Computed values

According to transition-state theory on HSE06-D3(BJ)//r²SCAN+rVV10, the reaction N-H* + HfCp2Cl2 → N-Hf(C5H5)2Cl* + HCl (HfCp2Cl2 = dichlorobis(cyclopentadienyl)hafnium) at a full inhibitor layer of acetic acid (bound by AcOH + NH2* → C2H3O2* + NH3; 4.3 per nm²), less one molecule per cell, on NH2/NH-terminated amorphous Si3N4 (4.3 NH2/nm², 4.3 NH/nm²) (10 Pa gas pressure, 1.16 nm² cell) (remark: not checked against measurements; its edge-sharing tetrahedra may be unusually reactive; one patch of a glass that a learned potential made; the slab has a lower form; with estimated vibrations) has a log10 of the rate constant of the reaction from the adsorbed state in s⁻¹ (250 °C) of -18.4.